Computed values

| Compound | Space group | Case | Method | Remark | Result |
|---|---|---|---|---|---|
| Ta4Nb4Cr12Co3Ni | C2/m, No. 12 | - | DFT-PBEsol | - | density of states within about 0.4 eV of the Fermi level 1.282 states/eV per atom; spin polarisation near the Fermi level -0.61 %; largest spin moment on one atom 0.286 μB; energy of mixing from TaNbCr3Co and TaNbCr3Ni in the P2/m structure -0.546 meV/atom |
| Hf8C3As2N3 | P-3m1, No. 164 | O substituting for N (O_N) (site 1 of 2), with 16.7% oxygen | DFT (r2SCAN) | - | lattice constant a 3.332 Å; lattice constant c 22.74 Å; mean distance from the doped site to its 6 nearest neighbours 2.368 Å; change in volume per atom 0.220 % |
| CuRu5Pt2Zn2 | C2, No. 5 | - | PET-OMAD-S (machine-learned potential) | - | volume 13 Å³ per atom |
| beta-Sr2SiO4 | P21/c | Ga substituting for Si, 1 in 4 | optPBE-vdW | doubtful: it includes the strain energy of another functional's geometry | substitution energy 5.7 eV |
| Co3Zn2Ge2 | R-3m, No. 166 | - | hybrid DFT (HSE06) | - | calculated band gap 0.0 eV |
| Mg2LaSnGe | - | (100) film, about 9 Å thick | DFT-PBEsol | - | lattice constant a 4.412 Å; lattice constant b 12.30 Å; mean distance to the nearest neighbour 2.801 Å; height between the outermost atoms 7.377 Å |
| VMo3 | Fm-3m | Cr substituting for V, 1 in 8 | DFT (r2SCAN) | - | lattice constant a 6.206 Å; mean distance from the doped site to its 8 nearest neighbours 2.674 Å; change in volume per atom -0.327 % |
| Ba2TiNbO6 | Fm-3m | - | DFT (r2SCAN) | doubtful | density of states within about 0.4 eV of the Fermi level 0.212 states/eV per atom |
| ScHfGe4(010) surface | Amm2, No. 38 | 11.4 Å thin film | DFT (r2SCAN) | - | surface energy 1.6 J/m² |
| WFePt2(100) surface | I4/mmm, No. 139 | 3.8 Å thin film | PBEsol+DMFT | - | calculated band gap 0.0 eV |
| YAsS | Pnma | N substituting for S, 1 in 16 | DFT (r2SCAN) | - | lattice constant a 17.06 Å; lattice constant b 3.793 Å; lattice constant c 3.837 Å; mean distance from the doped site to its 5 nearest neighbours 2.525 Å; change in volume per atom -0.555 % |
| Ti3WRu2 | - | film, in (110) orientation,, about 9 Å thick, with platinum in place of the outermost ruthenium | vdW-DF-cx | - | work function 4.2 eV |
| scandium oxide bromide (ScOBr) | - | neutral O vacancy (V_O) in a sheet, 24-atom simulation cell | DFT (r2SCAN) | - | electron affinity 4.0 eV |
| TiNb2Si2 | P4/mbm | In substituting for Si, 1 in 12 | r2SCAN-L | doubtful: it includes the strain energy of another functional's geometry | substitution energy 2.6 eV |
| LaScGe2O7 | C2 | neutral O interstitial, 33-atom cell, from the pure elements | MS0 | doubtful: it includes the strain energy of another functional's geometry | defect formation energy 1.1 eV |
| Ti3HfCN3 | Amm2, No. 38 | neutral C vacancy (V_C), relative to the pure elements, supercell of 32 atoms | DFT (r2SCAN) | - | defect formation energy 1.9 eV |
| ordered Rb0.8K0.2F(100) surface | I4/mmm, No. 139 | 7.9 Å thin film | hybrid DFT (HSE06) | - | mean distance to the nearest neighbour 2.671 Å; distance between the film's outermost nuclei 6.011 Å; shortest distance between two atoms 2.589 Å |
| TiSnPtSe6 | P312, No. 149 | 2D form, 4L | r2SCAN+rVV10 | - | mean electron mass 0.87 electron masses |
| Ta2Co3Ru | R-3m, No. 166 | - | OFR2 | - | net moment 0.3 μB per atom |
| Ti6C3N2 | C2/m, No. 12 | - | PET-OMat-S (machine-learned potential) | - | shear modulus (Hill average) 149.0 GPa; Young's modulus (Hill average) 361.3 GPa; Poisson's ratio (Hill average) 0.212; longitudinal speed of sound in a polycrystal 9.152 km/s; transverse speed of sound in a polycrystal 5.531 km/s; elastic Debye temperature 821.4 K |
| RuCu3Zn4 | P4/mmm | - | r2SCAN+SOC | - | density of states within about 0.4 eV of the Fermi level 0.348 states/eV per atom |
| RbMg3CdP3 | Pmm2 | - | DFT (LDA) | - | volume 23 Å³ per atom |
| PbSn3SeS3 | Cm, No. 8 | - | r2SCAN+rVV10 | - | mean distance from S to its nearest neighbour 2.589 Å; mean distance from Se to its nearest neighbour 2.796 Å |
| CaAg2Ga2 | P4/nmm, No. 129 | - | hybrid DFT (HSE06) | - | density of states within about 0.4 eV of the Fermi level 0.369 states/eV per atom |
| Mg4IrPtAl2 | P-6m2 | (11-20) surface, 4.3 Å film | DFT-PBEsol | - | work function 3.8 eV |
| V3Al | Fm-3m | (110) surface, 6.4 Å film | MS-PBEl | - | work function 4.5 eV |
| orthorhombic CaNbO3(001) surface | - | 5.5 Å thin film | BLYP | doubtful: it includes the strain energy of another functional's geometry | surface energy 1.1 J/m² |
| MoReSn2S8 | P-6m2, No. 187 | Al substituting for Sn (Al_Sn), with 12.5% aluminum | r2SCAN-L | - | density of states within about 0.4 eV of the Fermi level 0.213 states/eV per atom |
| Ti3IrO | I4/mcm, No. 140 | In substituting for Ir (In_Ir), sublattice concentration 1/8 | DFT (r2SCAN) | - | lattice constant a 5.695 Å; lattice constant c 8.379 Å; mean distance from the doped site to its 8 nearest neighbours 2.888 Å; change in volume per atom 1.116 % |
| Sc3Mn2PdGe3(010) surface | Amm2, No. 38 | 22.5 Å thin film | hybrid DFT (HSE06) | not the ground state; doubtful | work function 3.5 eV |
| Ba2Nb2O7 | C2/m, No. 12 | - | DFT-PBEsol | doubtful | mean electron mass 0.58 electron masses |
| H2MnOCl2 | Pnma | - | HSE12 | - | calculated band gap 5.7 eV |